Computed values

YTaB₄ [No. 191] | r2SCAN meta-GGA | width of the hyperbolic energy window: 0.00 eV | C*: 3 | lightness L*: 77 | red–green coordinate a*: 1 | b* (yellowness/blueness): 3 | smallest eigenvalue of the plasma frequency tensor: 3.68 eV
LiBeAs [P4/nmm] | HSE06 hybrid DFT | calculated E_g (direct): 1.92 eV
NaOH [No. 63] | r2SCAN meta-GGA | static dielectric constant ε_0: 8.4
Li₂Be₂O₃ [No. 12] | r2SCAN meta-GGA | calculated E_g: 6.34 eV
SrAu2Si2 [P4/nmm] | linear response in PBEsol | λ_ep: 0.49
K₃BF₆ [No. 225] | r2SCAN meta-GGA | D_calc: 2.93 g/cm3 | ΔE vs. competing phases: 310 meV/atom | E_coh: 4.22 eV atom⁻¹
Y₂Sc₂Si₂C [No. 139] | HSE06 with spin-orbit coupling | E_inv (HSE06, negative for inverted bands): -1.29 eV | HSE06 band gap including spin–orbit coupling: 0.00 eV | topological bandgap E_g,topo (HSE06): 0.00 eV
Cs2AgRhF6 [Fm-3m] | DD-r2SCANH with spin-orbit coupling | calculated E_g: 5.57 eV
KSH [No. 160] | r2SCAN+rVV10 | m*_DOS,e: 0.39 m₀ | effective electron mass m_n* in the direction of lowest mass: 0.40 m₀ | electron effective mass in the heaviest direction: 0.41 m₀ | interband spacing to the next-higher band at the electron band edge: 2.43 eV | valence-band DOS effective mass: 2.81 m₀ | smallest principal effective mass of holes: 1.82 m₀
Dion–Jacobson CsBa₂Nb₃O₁₀ | r2SCAN meta-GGA (remark: without LO-TO splitting) | highest Γ-point phonon frequency: 951 cm⁻¹
NbTc2Sb [Fm-3m] | r2SCAN meta-GGA | total magnetic moment per atom: 0.00 μB/atom
LiBeBO₃ [No. 2] | r2SCAN meta-GGA | D_calc: 2.46 g/cm3 | ΔE vs. competing phases: 10 meV/atom | E_coh: 6.04 eV atom⁻¹
Sn₂GeCl₆ [No. 14] | r2SCAN+rVV10 | D_calc: 3.70 g/cm3 | E_coh: 3.21 eV atom⁻¹
Mo4C2H [Fd-3m] | r2SCAN meta-GGA | E_f: -0.07 eV atom⁻¹
PdBe12 [I4/mmm] | r2SCAN meta-GGA | r.m.s. velocity on the Fermi surface: 6.23 10⁵ m/s
RaSn(BO₃)₂ [No. 148] | r2SCAN+rVV10 | mean refractive index change per unit pressure: 2.59 10⁻³ per GPa | highest photoelastic stress coefficient: 8.4 per TPa | largest longitudinal-mode acousto-optic figure of merit: 0.96 10⁻¹⁵ s³/kg | maximum Brillouin figure of merit n⁷p²/(ρv): 29.3 10⁻⁹ m² s/kg